Zr-Nb compound Zr2Nb [I4/mmm, no. 139], cell parameters taken from Ta2Nb | DFT-HSE06 | calculated VBM–CBM gap 0.00 eV
SrCaCl4 [P4/mmm], 1 + 1 superlattice | TASK | calculated VBM–CBM gap 6.99 eV
Y4Te3SeS3 [C2, no. 5] | DD-r2SCANH | calculated VBM–CBM gap 2.40 eV
palladium platinum silver sulfide (Pd3PtAg2S6) [P-3m1, no. 164], at 16 GPa | DFT-HSE06 | calculated VBM–CBM gap 0.70 eV
cadmium mercury zinc selenide (CdHg2Zn2Se5) [I-4m2, no. 119], +2% (001) biaxial strain | DFT-HSE06 | calculated VBM–CBM gap 0.97 eV
Zr4Mo [I4/m] | DFT-HSE06 | calculated VBM–CBM gap 0.00 eV
HfTiNb8 [Cmmm], +1.5% biaxial strain in the (010) plane | DFT-r2SCAN | calculated VBM–CBM gap 0.00 eV
Ca-Y-Cu-Ga compound CaYCu2Ga4 [Amm2, no. 38] | HISS | calculated VBM–CBM gap 0.00 eV
aluminum indium nitride (Al3InN4) [P-43m, no. 215] | evGW0@r2SCAN | calculated VBM–CBM gap 4.26 eV
BaGeAs2O8 [C2/m, no. 12], +1% biaxial strain parallel to (001), zero out-of-plane strain | DD-r2SCANH | calculated VBM–CBM gap 6.91 eV
BTe [R-3m, no. 166] | HSE06+D3(BJ) | calculated VBM–CBM gap 2.09 eV
BiIn2Ni4Ti4Sb [I-4, no. 82] | WC | calculated VBM–CBM gap 0.42 eV
rock-salt strontium oxide, -1.2% (110) biaxial strain | DFT (LDA) | calculated VBM–CBM gap 3.11 eV; vs measured: unstrained SrO (Fm-3m): band gap 5.8 eV
3R-WS2 [R3m], +1% uniaxial strain along [11-20] | HLE17 | calculated VBM–CBM gap 1.10 eV; vs measured: unstrained WS2 (3R, R3m): optical gap 2.07 eV
Rb4CsICl4 [Imm2, no. 44] | optB88-vdW | calculated VBM–CBM gap 3.83 eV
In2GaAlP4 [P3m1], at 4 GPa | optB88-vdW | calculated VBM–CBM gap 0.73 eV; vs measured: Al0.25Ga0.25In0.5P (alloy, F-43m) at ambient pressure: band gap 2.25 eV (disordered alloy, at direct-indirect crossover composition)
Zr6CN5 [R32, no. 155] | DFT-r2SCAN | calculated VBM–CBM gap 0.00 eV
Ti3Pt3Ge2C [I-4m2] | mBJ | calculated VBM–CBM gap 1.04 eV
Sn4Se5S3 [Cm] | DD-r2SCANH | calculated VBM–CBM gap 1.44 eV
tantalum niobium titanium carbide (Ta2NbTi3C3) [P3m1, no. 156] | WC | calculated VBM–CBM gap 0.00 eV
AlScNAs [R3m, no. 160] | DFT-HSE06 | calculated VBM–CBM gap 0.00 eV
LaZn3Al [I4mm] | DFT-HSE06 | calculated VBM–CBM gap 0.00 eV
CuAu2SiTe4 [I-4, no. 82] | DFT-r2SCAN | calculated VBM–CBM gap 0.00 eV
GaAl3In2As4P2 [Cm, no. 8] | DFT-HSE06 | calculated VBM–CBM gap 1.39 eV
B3 beryllium telluride, under +2.25% shear between [110] and [001] | MGGAC | calculated VBM–CBM gap 2.80 eV; vs measured: unstrained BeTe (zinc blende, F-43m): band gap 2.8 eV (300 K, indirect, optical reflection)
Co-Ni compound Co3Ni [Pm-3m, no. 221], at 6 GPa | r2SCAN+SOC | calculated VBM–CBM gap 0.00 eV
BiHgOSe [C2, no. 5], cell parameters taken from HgBiOS | TASK | calculated VBM–CBM gap 1.51 eV
molybdenum silicide (Mo2Si) [I4/mcm, no. 140] | PBEsol+DMFT | calculated VBM–CBM gap 0.00 eV
InCuZnMgS4 [I-4, no. 82], under +2.25% shear between [001] and [110] | DFT-HSE06 | calculated VBM–CBM gap 2.22 eV
B3N2As [C222, no. 21], cell parameters taken from B3N2P | DFT-HSE06 | calculated VBM–CBM gap 1.51 eV
Co-Rh-Ni-Mg compound Co2RhNi3Mg6 [Immm, no. 71], +2% (001) biaxial strain | DFT-r2SCAN | calculated VBM–CBM gap 0.00 eV
lanthanum yttrium iron silicide (La2YFe3Si6) [C2/m, no. 12], under +3.38% shear between [100] and [010] | DFT (LDA) | calculated VBM–CBM gap 0.00 eV